{"compound": "HfSi2", "space_group": "I4/mmm", "method": "MACE-MPA-0 (machine-learned potential)", "formation enthalpy [eV/atom]": -0.3}